[HSE06 on r²SCAN geometries] InGaZnO4 (amorphous), O atom (bonded to 3 In and 1 Zn; 2.82 Å from the defect) at an O vacancy holding one H (charge -1; as H on metal; the missing O was bonded to 1 In and 2 Zn; nearest metals Zn at 1.9 Å, In at 2.2 Å, Zn at 2.4 Å, Ga at 3.0 Å and Zn at 3.5 Å) (remark: such values missed their lab check; a learned potential made the glass; metals trap two of the electrons, and in HSE06 such forms are almost never as stable as charge +1): quadrupole coupling C_Q of ¹⁷O = 3.39 MHz